Simulation summary

r2SCAN predicts that BaCrH$_{8}$ (space group #119) has a volume of 10.1 Å³/atom.